compound, case, method, result
product complex of the gas-phase ligand exchange Cu(iPr-amd) + SiH2Cl2 → CuCl + SiH2ClN(C(CH3)(NCH(CH3)2))(CH(CH3)2), "singlet; iPr-amd: N,N'-diisopropylacetamidinate", ωB97X-D3(BJ), interatomic distance R(Cu-N) for the bond cleaved during the reaction 1.93 Å; Mayer bond order (MBO) of the Cu–N bond cleaved during the reaction 0.56; interatomic distance R(Si-Cl) for the bond cleaved during the reaction 3.91 Å; Mayer bond order (MBO) of the Si–Cl bond cleaved during the reaction 0.03; d(Cu–Cl) for the bond formed by the reaction 2.10 Å; MBO(Cu–Cl) for the bond formed during the reaction 0.96
an intermediate of the gas-phase ligand exchange Cu(Me-amd) + SiH3N(CH3)2 → Cu(N(CH3)2) + SiH3N(C(CH3)(NCH3))(CH3), "singlet, with both the old and the new bonds; Me-amd: N,N'-dimethylacetamidinate", ωB97X-D3(BJ), interatomic distance R(Cu-N) for the bond cleaved during the reaction 1.91 Å; Mayer bond order (MBO) of the Cu–N bond cleaved during the reaction 0.67; interatomic distance R(Si-N) for the bond cleaved during the reaction 1.94 Å; Mayer bond order (MBO) of the Si–N bond cleaved during the reaction 0.67; d(Cu–N) for the bond formed by the reaction 1.98 Å; MBO(Cu–N) for the bond formed during the reaction 0.57